compound & space group & method & bandgap (r2SCAN, SOC not included) [eV] & measured \\
\hline
cubic LiIn$_{5}$O$_{8}$ & F$\bar{4}$3m & r2SCAN & 1.52 & - \\
orthorhombic strontium tin oxide & Cmcm & r2SCAN & 3.13 & SrSnO3 (Pnma): band gap 4.0 eV (approximate value) \\
rhombohedral Na$_{2}$TlLaCl$_{6}$ & R3 & r2SCAN & 4.28 & - \\
Rb3I2Br & Immm & r2SCAN & 4.50 & - \\